Calculated properties

Crystal; Space group; System; Theory; Remark; Result
TiO2; P42/mnm; rutile-type structure, in shear on (110) along [001], other stresses relaxed; r2SCAN; past the first instability in r2SCAN; "strain normal to the plane (at 24.5% shear strain) 2.8 %; strain normal to the plane (at 26.2% shear strain) 3.3 %; strain normal to the plane (at 28% shear strain) 3.8 %"
TaN; P-62m; ε-phase structure, in shear on (11-20) along [0001], other stresses relaxed; r2SCAN; -; "strain normal to the plane (at 1.4% shear strain) 0.0 %; strain normal to the plane (at 3.5% shear strain) 0.1 %; strain normal to the plane (at 7% shear strain) 0.4 %; strain normal to the plane (at 10.5% shear strain) 0.8 %; strain normal to the plane (at 14% shear strain) 1.5 %; strain normal to the plane (at 17.5% shear strain) 2.4 %"
BAs; F-43m; in biaxial tension in (111), equal strains in the plane, free along its normal; r2SCAN; -; "strain normal to the plane (at 0.8% biaxial strain) -0.2 %; strain normal to the plane (at 2% biaxial strain) -0.4 %; strain normal to the plane (at 4% biaxial strain) -0.7 %; strain normal to the plane (at 6% biaxial strain) -1.1 %; strain normal to the plane (at 8% biaxial strain) -1.4 %; strain normal to the plane (at 10% biaxial strain) -1.7 %"
Nb; Im-3m; in shear on (110) along [1-10], other stresses relaxed; r2SCAN; past the first instability in r2SCAN; "strain normal to the plane (at 22.8% shear strain) 6.5 %; strain normal to the plane (at 24.5% shear strain) 7.2 %"
NbSi2; P6222; C40 structure, in shear on (11-20) along [0001], other stresses relaxed; r2SCAN; -; "strain normal to the plane (at 1.4% shear strain) 0.0 %; strain normal to the plane (at 3.5% shear strain) 0.0 %; strain normal to the plane (at 7% shear strain) 0.2 %; strain normal to the plane (at 10.5% shear strain) 0.4 %; strain normal to the plane (at 14% shear strain) 0.8 %; strain normal to the plane (at 17.5% shear strain) 1.2 %"
PtAl2; Fm-3m; fluorite-type structure, under a constant hydrostatic pressure of 4 GPa, in shear on (001) along [110], other stresses relaxed, stress and strain counted from the hydrostatic state; r2SCAN; past the first instability in r2SCAN; "strain normal to the plane (at 10.5% shear strain) -1.4 %; strain normal to the plane (at 14% shear strain) -2.6 %; strain normal to the plane (at 17.5% shear strain) -4.2 %; strain normal to the plane (at 21% shear strain) -6.0 %; strain normal to the plane (at 24.5% shear strain) -7.9 %; strain normal to the plane (at 28% shear strain) -9.9 %"